DFT results

* rhombohedral CaNiPI in R3m, nanosheet, 3L: LDA magnetization M 0.00 μB per atom
* rutile vanadium(IV) oxide in P42/mnm: PBE magnetization M 0.33 μB per atom